1. Pd5AuIn2 (Pbam): r2SCAN meta-GGA mean interband ε″ (800–2500 nm) 29
2. ScHf3Zr3 (P6_3/m): r2SCAN meta-GGA mean interband ε″ (800–2500 nm) 40
3. Nb2Ni3Rh3 (Pmmm): r2SCAN meta-GGA mean interband ε″ (800–2500 nm) 38
4. HfPd2Bi (P4/mmm): r2SCAN meta-GGA mean interband ε″ (800–2500 nm) 22
5. Ag2Au7Ge2 (Immm): r2SCAN meta-GGA mean interband ε″ (800–2500 nm) 53
6. MoRu2Zn (P4/mmm): r2SCAN meta-GGA mean interband ε″ (800–2500 nm) 33
7. CaAgAuIn (F-43m): r2SCAN meta-GGA mean interband ε″ (800–2500 nm) 41
8. Sr2ZnSn3 (Pmm2): r2SCAN meta-GGA mean interband ε″ (800–2500 nm) 19